Computed values

At the r2SCAN level, an O atom (bonded to 2 Ga and 1 Zn; 2.86 Å from the defect) at an O vacancy holding one H (charge -1; as H on metal; the missing O was bonded to 1 Ga and 2 Zn; nearest metals Zn at 1.3 Å, Zn at 2.0 Å, Ga at 2.7 Å, Ga at 3.2 Å and Ga at 3.4 Å) in gallium zinc oxide (amorphous, 1 Ga per 2 Zn) (remark: not checked against measurements; a learned potential made the glass; metals trap two of the electrons, and in HSE06 such forms are almost never as stable as charge +1; without the cell's charged background, about 0.2 eV higher per unit of positive charge; with the core hole its sign may differ) shows an initial-state contribution to the O 1s binding energy shift from the average over O atoms in the defect-free film of 0.29 eV and an initial-state chemical shift of the O 1s XPS binding energy from the same atom's defect-free value of -0.01 eV.